Calculations on NaAl(SeO$_4$)$_2$ (C2/m, #12) with r2SCAN yield an energy separation between the two highest valence bands of 0.28 eV.